HSEsol run on vanadium(II) selenide (VSe) in Cmcm finished: theoretical band gap = 2.11 eV